## 1T-PtSe2, Sb replacing Pt, sublattice concentration 1/9
HSE06+D3(BJ) results
remark: doubtful: it relaxed to a cell whose proportions differ from the given one's by over 8%
electronic density of states near the Fermi level (within about 0.4 eV): 0.226 states/eV per atom

## epsilon-HFeO2(100), 8.3 Å thin film
r2SCAN+rVV10 results
ionization potential (IP): 5.89 eV

## post-perovskite MgGeO3 (space group Cmcm, No. 63), Au replacing Ge, sublattice concentration 1/6
vdW-DF-cx results
remark: doubtful: the moment doesn't fit the electron count, so bands are partly filled on this k-mesh
net magnetic moment of the simulation cell (spin only): 0.875 μB
maximum local spin moment: 0.337 μB

## Ge1 Ni2 Sr1(11-20) (space group R-3m, No. 166), 8.2 Å thin film
HISS results
E_vac − EF: 3.33 eV

## Mo5 V4 (space group C2/m, No. 12), neutral vacancy on the vanadium sublattice (site 1 of 2), vanadium-rich, 36 atoms/cell
r2SCAN+rVV10 results
E_form: 3.93 eV

## Hg1 S2 Sn1(11-20) (space group P-3m1, No. 164), 3.6 Å thin film
TM results
ionization potential (IP): 4.91 eV

## Co2Ni3Pt5Cu6 (space group P1)
DFT (r2SCAN) results
electronic density of states near the Fermi level (within about 0.4 eV): 0.750 states/eV per atom
DOS spin polarization near EF: -44.08 %
maximum local spin moment: 2.101 μB

## Ag2 Cd1 P2 S6 (space group C2/c, No. 15)
HLE17 results
remark: doubtful
hole eff. mass (directional harmonic avg.): 1.689 m0

## Au2 Ba1 Ca2 (space group I4/mmm, No. 139)
DFT-PBEsol results
elastic tensor component C33: 64.86 GPa
elastic tensor component C44: 5.49 GPa
polycrystalline Poisson's ratio ν (Hill average): 0.380
speed of sound (longitudinal, polycrystalline): 2.755 km s⁻¹
speed of sound (shear waves, polycrystal): 1.213 km s⁻¹
Debye temperature derived from elastic moduli: 131.3 K

## Ta2 Zr1 (space group P6_3/mmc, No. 194)
DFT-PBEsol results
remark: without LO-TO splitting
ω_max(Γ): 221 cm-1

## Ag1 Hf1 Zr1 (space group P4/nmm, No. 129), Au replacing Ag, sublattice concentration 1/8
DFT (r2SCAN) results
electronic density of states near the Fermi level (within about 0.4 eV): 0.891 states/eV per atom

## N4 Ta1 Ti2 Zr1 (space group P2/m, No. 10), Sn replacing Zr, sublattice concentration 1/4
DFT (LDA) results
remark: doubtful: it includes the strain energy of another functional's geometry
ΔE_sub: 6.90 eV

## Re2 S1 Se7 W2 (space group P1, No. 1), neutral vacancy on the Se sublattice (site 6 of 7), 24-site supercell, all Δμ = 0 relative to the elemental phases
DFT (r2SCAN) results
remark: doubtful: it includes the strain energy of another functional's geometry
E_form: 2.06 eV

## In2 Mo1 O8 Sb1 (space group Cmmm, No. 65), neutral vacancy on the O sublattice (next to 1 Mo), supercell size: 24 atoms
DFT (r2SCAN) results
remark: not the ground state
calculated largest gap near EF: 0.335 eV
calculated energy separation between the highest filled and lowest empty states: 0.335 eV

## α-TeO2 (space group P41212), Ga substituting for Te, 1 in 8
DD-RSH-CAM results
remark: doubtful: a hybrid seldom loses a moment, so this one has probably kept a false state from its start
calculated largest gap near EF: 3.901 eV
calculated energy separation between the highest filled and lowest empty states: 0.000 eV
net magnetic moment of the simulation cell (spin only): 0.000 μB
maximum local spin moment: 0.000 μB
experimental value: undoped TeO2 (α, P41212): optical gap 3.75 eV

## Al3 Ga2 (space group R-3m, No. 166), Sn replacing Al (next to 6 Al and 6 Ga), sublattice concentration 1/21
DFT-PBEsol results
ΔE_sub: 0.46 eV

## Ti6Co7Al16 (space group Fm-3m), W substituting for Ti, 1 in 6
PET-OMat-S (machine-learned potential) results
ΔE_sub: 1.01 eV

## F6 Fr2 Nb1 (space group P-3m1, No. 164), neutral native Nb interstitial, 27-site supercell, all Δμ = 0 relative to the elemental phases
DFT (r2SCAN) results
remark: doubtful: it includes the strain energy of another functional's geometry
E_form: 4.92 eV

## Ca2 Ir1 Ni4 Sb3 (space group C222, No. 21)
r2SCAN+SOC results
electronic density of states near the Fermi level (within about 0.4 eV): 0.790 states/eV per atom

## In1 Ir1 Rh1 Ti1 (space group I-4m2, No. 119), Sn replacing In, sublattice concentration 1/8
hybrid DFT (HSE06) results
electronic density of states near the Fermi level (within about 0.4 eV): 0.255 states/eV per atom

## Cd2 O4 Sn1(110) (space group C2/m, No. 12), 12.5 Å thin film
r2SCAN+rVV10 results
remark: doubtful: the cells may differ in a second way, such as a distortion that only some of them made, so their differences needn't come from the stated change
γ_surf: 0.85 J m⁻²

## B2 Co1 Nb1(010) (space group Pnma, No. 62), 7.9 Å thin film
r2SCAN+rVV10 results
γ_surf: 3.68 J m⁻²

## L12 TiPt3, Co replacing Ti, sublattice concentration 1/8
MACE-MPA-0 (machine-learned potential) results
ΔE_sub: 2.90 eV

## Al1 Ga1 In4 Zr6 (space group I4/mmm, No. 139)
PET-OMAD-S (machine-learned potential) results
speed of sound (shear waves, polycrystal): 2.574 km s⁻¹
Debye temperature derived from elastic moduli: 313.6 K